We ran rev-vdW-DF2 on a nanosheet of SnGeSeTe (space group Pm) (2-layer) (remark: doubtful) and found that its electron affinity (EA) is 4.89 eV.
When a neutral silicon-site vacancy (V_Si) (site 1 of 4) in SnGeSi4N8 (space group Pm) (28 atoms/cell) is calculated with GGA-PBE, the calculated energy gap between occupied and unoccupied states is 0.000 eV.
When Pb3SnO4 (lead tin oxide) (space group Pm) is calculated with PBE+D3(BJ), the a-axis lattice constant is 5.577 Å, the unit-cell edge length b is 4.655 Å, the c-axis lattice parameter is 5.834 Å, the theoretical density is 8.862 g/cm³, the average nearest-neighbor distance is 2.210 Å and the angle β between the conventional lattice vectors a and c is 95.68 degrees.
When PtNi3Al4 (space group R3) is calculated with r²SCAN (remark: doubtful), the electronic DOS in a window of about ±0.4 eV centered on the Fermi energy is 0.245 states/eV per atom.
We ran PBE0@PBE on a (1 1 0)-oriented surface of ZnSe (zinc selenide) (6.0-Å-thick slab) and found that its calculated minimum direct energy gap is 3.683 eV. Measurements on ZnSe (F-43m) find a band gap of 2.7 eV (p-type).
We ran GGA-PBEsol on a (001) film of WSi2 (about 8 Å thick, with Ge for the outermost Si) and found that its electronic DOS in a window of about ±0.2 eV centered on the Fermi energy is 0.560 states/eV per atom.
We ran GGA-PBEsol on a neutral Al vacancy (site 3 of 3) in Ga4Al3Sb7 (space group Cm) (42-atom cell) and found that its total magnetic moment per cell is 0.992 μB and its maximum spin magnetic moment on a single atom is 0.094 μB.
We ran MACE-MPA-0 (machine-learned potential) on substitutional gallium on the lead site (Ga_Pb) in orthorhombic PbF2 (substituted fraction x = 1/8) and found that its substitution energy E_sub is 0.91 eV.